Simulation summary

r2SCAN gives HfTiRuPtSb2 [Cc, no. 9] (+0.8% uniaxial strain along [010]) an energy relative to the unstrained cell of 0.708 meV/atom and a uniaxial stress, positive in tension of 1.408 GPa.
AM05 predicts that Cd3HgS2Te2 [P3m1] (+1% uniaxial strain along [0001]) has an energy relative to the unstrained cell of 0.530 meV/atom and a uniaxial stress, positive in tension of 0.592 GPa.
vdW-DF-C09 gives Al2NP [R3m, no. 160] (-3.6% biaxial strain in the (0001) plane) an energy relative to the unstrained cell of 24.88 meV/atom and a mean in-plane stress, positive in tension of -7.074 GPa.
r2SCAN+D3(BJ) gives HfSnS2Se2 [P-3m1, no. 164] (-1.5% biaxial strain in the (0001) plane) an energy relative to the unstrained cell of 5.625 meV/atom and a mean in-plane stress, positive in tension of -2.500 GPa.
r2SCAN gives MgC2 [P42/mnm, no. 136] (+0.5% biaxial strain in the (001) plane) an energy relative to the unstrained cell of 0.444 meV/atom and a mean in-plane stress, positive in tension of 1.101 GPa.
PBEsol+D4 predicts that In2Al2PAs3 [P-4m2] (-1% biaxial strain in the (110) plane) has an energy relative to the unstrained cell of 1.457 meV/atom and a mean in-plane stress, positive in tension of -0.974 GPa.
r2SCANh predicts that Ir2SnPb3 [Pn-3m, no. 224] (+1.5% shear strain between [001] and [110]) has an energy relative to the unstrained cell of 0.686 meV/atom and a shear stress of 0.649 GPa.
WC gives MgCdSe2 [P-4m2, no. 115] (-3.6% biaxial strain in the (001) plane, other dimensions held) an energy relative to the unstrained cell of 26.47 meV/atom and a mean in-plane stress, positive in tension of -4.514 GPa.
PBEsol gives In3AlP3Sb [Pmm2, no. 25] (+1% biaxial strain in the (100) plane) an energy relative to the unstrained cell of 1.986 meV/atom and a mean in-plane stress, positive in tension of 1.210 GPa.
PET-OMAD-S (machine-learned potential) gives Pt2SeS [Fmmm, no. 69] (-1.5% uniaxial strain along [100]) an energy relative to the unstrained cell of 1.528 meV/atom and a uniaxial stress, positive in tension of -1.640 GPa.
r2SCAN predicts that AuSiAs [R3m] (+1.5% uniaxial strain along [11-20]) has an energy relative to the unstrained cell of 1.585 meV/atom and a uniaxial stress, positive in tension of 1.474 GPa.
MACE-MPA-0 (machine-learned potential) predicts that Au3In [Pmmn, no. 59] (-1.5% biaxial strain in the (001) plane) has an energy relative to the unstrained cell of 1.914 meV/atom and a mean in-plane stress, positive in tension of -1.085 GPa.
r2SCAN+SOC predicts that SrBi2S6 [P-31m] (-1% uniaxial strain along [1-100]) has an energy relative to the unstrained cell of 0.286 meV/atom and a uniaxial stress, positive in tension of -0.335 GPa.
r2SCAN+rVV10 predicts that PdSe2 [P21/c] (+2% biaxial strain in the (001) plane, other dimensions held) has an energy relative to the unstrained cell of 5.295 meV/atom and a mean in-plane stress, positive in tension of 1.932 GPa.
LDA gives Ga2AsSb [Cm] (-3% uniaxial strain along [100]) an energy relative to the unstrained cell of 8.186 meV/atom and a uniaxial stress, positive in tension of -3.529 GPa.
r2SCAN predicts that Mg2ZnO3 [Immm, no. 71] (-0.8% uniaxial strain along [001]) has an energy relative to the unstrained cell of 0.601 meV/atom and a uniaxial stress, positive in tension of -2.426 GPa.
PET-OMat-S+D3(BJ) (machine-learned potential) predicts that SnSi5C6 [P3m1] (-1.6% biaxial strain in the (0001) plane) has an energy relative to the unstrained cell of 9.269 meV/atom and a mean in-plane stress, positive in tension of -8.490 GPa.
PBEsol predicts that KNaTeBr6 [P312, no. 149] (+1% uniaxial strain along [11-20]) has an energy relative to the unstrained cell of 0.083 meV/atom and a uniaxial stress, positive in tension of 0.077 GPa.
PET-OMAD-S (machine-learned potential) predicts that 4H-Ag (+2% biaxial strain in the (0001) plane, other dimensions held) has an energy relative to the unstrained cell of 9.305 meV/atom and a mean in-plane stress, positive in tension of 4.554 GPa.
PBEsol+D3(BJ) predicts that Ga4TeS3 [P3m1, no. 156] (-2.25% biaxial strain in the (0001) plane) has an energy relative to the unstrained cell of 8.321 meV/atom and a mean in-plane stress, positive in tension of -2.643 GPa.
r2SCAN+rVV10 gives CaIn2O4 [Fd-3m] (-2.4% biaxial strain in the (001) plane) an energy relative to the unstrained cell of 5.777 meV/atom and a mean in-plane stress, positive in tension of -2.798 GPa.
r2SCAN gives NaAg3ZrSe4 [P-43m, no. 215] (+1% biaxial strain in the (111) plane) an energy relative to the unstrained cell of 0.570 meV/atom and a mean in-plane stress, positive in tension of 0.328 GPa.
r2SCAN+rVV10 predicts that BiSb3STe5 [Pm] (+2.4% uniaxial strain along [001]) has an energy relative to the unstrained cell of 1.407 meV/atom and a uniaxial stress, positive in tension of 0.559 GPa.
PBEsol predicts that SnGeSi6 [Pm, no. 6] (+1.5% shear strain between [100] and [001]) has an energy relative to the unstrained cell of 0.620 meV/atom and a shear stress of 0.606 GPa.